compound	symmetry	case	lab value	method	bulk elastic modulus [GPa]
TaNbO	P4mm	-	-	HSE06+D3(BJ)	272
MgCo2B2	I4/mmm, tetragonal	-	-	DFT-PBEsol	198
copper indium ditelluride	Pmn2_1, orthorhombic	-	CuInTe2 (chalcopyrite, I-42d): bulk modulus 45.4 GPa	DFT-r2SCAN	47
SrLa4Mg	P4/mmm	-	-	WC	27
Cr3Sn	Pm-3n, cubic	-	-	PET-OMat-S (machine-learned potential)	210
Sc3Au2Si4	C2/m, monoclinic	-	-	SevenNet-l3i5 (machine-learned potential)	95
LiSc4Co2	R-3m, rhombohedral	constrained to the LiSc4Ir2 lattice	-	PET-OMat-S (machine-learned potential)	56
WC2	R-3m, rhombohedral	-	-	HSE03	413